{"compound": "Hf₂TaS₄Se₂", "space_group": "P3̄m1", "system": "Te replacing S (Te(S)) (site 1 of 2), 25% Te", "method": "MS1", "D(E) averaged from about 0.4 eV below to about 0.4 eV above EF [states/eV per atom]": 0.334}
{"compound": "BaMgO2", "space_group": "P4/nmm", "system": "(100) surface, 11.8 Å film", "method": "OFR2", "surface formation energy [J/m2]": 0.99}
{"compound": "FeSi2", "space_group": "P4/mmm", "method": "OFR2", "D(E) averaged from about 0.4 eV below to about 0.4 eV above EF [states/eV per atom]": 0.414}
{"compound": "Ca₂SiS₄(001) surface", "space_group": "Fddd", "system": "11.2 Å film", "method": "DFT (r2SCAN)", "ionization potential (IP) [eV]": 6.30}